Calculated properties

When the (10-10) surface of V5Cr in P63/mmc (8.5 Å film) is calculated with r²SCAN+rVV10, the surface energy is 3.03 J/m².

When the InSb₃Se₆(010) surface in P2₁/m, No. 11 (4.1-Å-thick slab) is calculated with r²SCAN (remark: doubtful: it includes the strain energy of another functional's geometry), the surface energy is 0.13 J/m².

When the SnPdZr(001) surface in Pnma, No. 62 (11.8-Å-thick slab) is calculated with MACE-MPA-0 (machine-learned potential) (remark: doubtful), the surface energy is 1.29 J/m².

When the TlYSeTe(112̄0) surface in P6̄m2, No. 187 (10.5-Å-thick slab) is calculated with WC (remark: doubtful: it includes the strain energy of another functional's geometry), the surface energy is 0.53 J/m².